DFT results

When an O atom (bonded to 3 Ga; to 2 Ga and 1 Zn without the defect; 2.40 Å from the defect) at an O vacancy (charge +2; the missing O was bonded to 2 Ga and 1 Zn; nearest metals Ga at 1.9 Å, Ga at 2.0 Å, Zn at 2.0 Å, Zn at 3.2 Å and Ga at 3.3 Å) in Ga-Zn-O in the amorphous phase (Ga:Zn at. ratio 2:1) is calculated with DFT-r2SCAN (remark: such values missed their lab check; a learned potential made the glass; includes a lasting rearrangement of the glass), the NQCC C_Q for ¹⁷O is 4.28 MHz and the electric field gradient asymmetry parameter is 0.66.

We ran DFT-HSE06 on the point defect W_{i} in monoclinic HfO2 (net spin 1 μB at charge +5 and 0 μB at charge +4) (remark: the spin is unsure; an unsure charge correction; the host also self-traps holes; such energies were too low in their lab check) and found that its vertical photoluminescence energy for hole capture at charge +4 is 1.02 eV and its vertical valence-band-to-defect transition energy, initial charge +5 is 2.70 eV.